DFT results

Sr2PdGa3 (space group P-6m2); PET-MAD-S 1.6 (machine-learned potential) (remark: without LO-TO splitting); highest-frequency Γ mode without LO–TO splitting 219 cm^-1
Hf2V3Pt (space group R-3m); vdW-DF2; average DOS within approximately ±0.4 eV of the Fermi level 0.944 states/eV per atom
Li3AlGa2O6 (space group Cm); MACE-MPA-0 (machine-learned potential); incompressibility 84 GPa
YInSe3(11-20) (space group R3c), 10.6 Å thick film; vdW-DF-C09; IP 5.85 eV
Nb4Ru5Zn (space group P4/mmm), neutral Nb-on-Ru antisite (next to 8 Nb and 6 Ru), 40-atom cell, from the pure elements; vdW-DF-cx (remark: doubtful: it includes the strain energy of another functional's geometry); formation energy E_f -0.43 eV
CaAuAs (space group P63mc), neutral Ca monovacancy, supercell of 24 atoms; DFT-PBEsol; mean radial shift ⟨Δr⟩ of the defect's first neighbours (negative if inward) -0.032 Å; largest host-atom relaxation distance 0.110 Å
LiBeN(001) (space group P21/c), 7.1 Å thick film; N12; electron affinity (EA) 3.32 eV
BaPtTeO6 (space group P312), (11-20) surface, 10.5 Å film; optPBE-vdW (remark: doubtful: the cells may differ in a second way, such as a distortion that only some of them made, so their differences needn't come from the stated change); IP 5.67 eV
Mo2IrCo (space group P4/mmm); DFT-PBEsol; incompressibility 309 GPa
Ta2Ni3Zn (space group P63/mmc), vanadium incorporated on the Ta sublattice, 1/12 substitution; DFT-PBEsol; substitution energy E_sub 0.39 eV
beta-ZrSi (space group Cmcm), Cd substituting for Zr, 12.5% Cd; DFT-r2SCAN; a 3.818 Å; cell parameter along the b axis 9.968 Å; unit-cell parameter c 3.744 Å; mean distance between the dopant and its 7 nearest neighbours 2.903 Å; ΔV_atom/V_atom 1.075 %
ordered Sn0.25Ge0.75 (space group Imm2); r2SCAN+D3(BJ); average DOS within approximately ±0.2 eV of the Fermi level 0.030 states/eV per atom
BeCd3Te4 (space group P-43m); DFT-PBEsol; volume per atom 30.8 Å³ per atom
W2Mo2NbCrC6 (space group Cm); DFT-PBEsol (remark: doubtful: it relaxed to a cell whose proportions differ from the given one's by over 8%); enthalpy of formation -0.17 eV/atom
VCr2Mn (space group F-43m), neutral Cr monovacancy (next to 4 Cr and 4 V), supercell of 32 atoms; PBEsol+DMFT; largest lasting magnetic moment of any d shell in the paramagnetic regime 0.502 Bohr magnetons; max. instantaneous d moment 2.291 Bohr magnetons
FrRbCu2Te2 (space group Cm), (010) surface, 4.3 Å film; DFT-HSE06; IP 4.52 eV
BaMg, thin film exposing the (101) face, ~12 Å thick, outermost Ba replaced by Ca; DFT-PBEsol; average nearest-neighbor distance 3.419 Å; vertical height h between the lowest and highest atoms 8.522 Å; distance from a substituted site to the nearest host atom in the film 3.323 Å
A15 V3Pd, Fe incorporated on the Pd sublattice, 1/8 substitution; DFT-r2SCAN; a 4.761 Å; mean distance between the dopant and its 12 nearest neighbours 2.591 Å; ΔV_atom/V_atom -1.247 %
Mo2CoNiSi2 (space group R3m); DFT-HSE06 (remark: doubtful: it includes the strain energy of another functional's geometry); enthalpy of formation 0.07 eV/atom
RuRhPt2Al4(110) (space group P4mm), 10.9 Å thick film; PET-MAD-S 1.6 (machine-learned potential); surface formation energy 1.65 J/m²
ordered MoS0.5Se1.5 (space group Pmm2); PBEsol+DMFT; largest lasting magnetic moment of any d shell in the paramagnetic regime 0.065 Bohr magnetons; max. instantaneous d moment 1.752 Bohr magnetons
BaTlSb (space group P63mc); PET-OMat-S (machine-learned potential); elastic stiffness constant C44 17.33 GPa; Hill-averaged Poisson ratio 0.259; speed of sound (longitudinal, polycrystalline) 2.639 km s⁻¹; aggregate shear-wave velocity VS 1.505 km s⁻¹; Debye temperature (elastic) 145.2 K
Cu2Si (space group P-62m), neutral Cu on the Si site (site 1 of 2), supercell size: 27 atoms, chemical potential limit: Cu-rich; PET-OMat-S (machine-learned potential); formation energy E_f -0.36 eV
YBr3 (space group R-3); r2SCAN+D3(BJ); CBM effective mass 1.63 m₀
MgHf4N5(110) (space group I4/m), 10.0 Å thick film; r2SCAN+D3(BJ)-ATM; WF 2.74 eV
La2S3 (space group C2/m), (010) surface, 18.9 Å film; DFT-HSE06; average nearest-neighbor distance 2.808 Å; slab thickness d between the centres of the outermost atoms 16.67 Å; shortest interatomic distance 2.727 Å
FeAl3Si2 (space group I4cm); DFT-r2SCAN; a 6.018 Å; unit-cell parameter c 9.470 Å
ordered AlP0.25As0.25Sb0.5(11-20) (space group P3m1), 6.2 Å thick film; DFT (LDA); IP 5.35 eV
PbCdSn3Te5 (space group Cm); DFT-r2SCAN; density 6.812 g/cm^3; average nearest-neighbor distance 3.084 Å; a 14.16 Å; cell parameter along the b axis 6.371 Å; unit-cell parameter c 10.02 Å; conventional unit-cell parameter β 134.9 deg
Pt2Pd7 (space group P-62m); DFT-r2SCAN; volume per atom 15.2 Å³ per atom
Fe4Pt3Ni (space group P4/mmm); EAM (force field); lowest q = 0 optical phonon frequency ν_opt (minus sign if imaginary) 54.42 cm^-1
CsICl6 (space group R-3m); DFT (LDA); incompressibility 20 GPa